Computed values

Q: What does r2SCAN give for monoclinic La<sub>2</sub>LuScO<sub>6</sub> (11-2) (C2/m, No. 12)?
A: The ionization potential is 5.72 eV.

Q: What does r2SCAN give for hexagonal AcGaGe (0001) (P6/mmm, No. 191)?
A: The surface energy is 1.29 J/m².

Measurements on Lu2S3 (rhombohedral, R-3c) find a density of 6.26 g/cm³ (298 K).
Q: What does r2SCAN give for Lu2S3 (Pnma)?
A: The density is 7.29 g/cm³, the energy above competing phases is 56 meV/atom and the cohesive energy is 5.77 eV/atom.

Task: estimate the r2SCAN+rVV10 result for orthorhombic ZrRhGe (101) (Pnma, No. 62).
Answer: surface energy 2.11 J/m²